First-principles data

Within r²SCAN, cuprostibite (dicopper antimonide) is found to have a phonon energy below which half of the resistivity at 77 K lies of 11 meV. SrYAgTe2S in #63 was studied in HSE06 + spin-orbit coupling, where its undoped conductivity over relaxation time (900 K) equals 0.00090 ×10¹⁸ per Ω m s. Within r²SCAN, chalcopyrite zinc silicon nitride (T = 300 K) is found to have a lattice thermal conductivity (a) of 52 W/(m K), a lattice thermal conductivity (b) of 52 W/(m K) and a lattice thermal conductivity (c) of 58 W/(m K). RbScO2 in #194 was studied in r²SCAN, where its rms displacement along one axis at 0 K (Rb) equals 0.043 Å, its rms displacement along one axis at 0 K (Sc) equals 0.041 Å and its rms displacement along one axis at 0 K (O) equals 0.056 Å.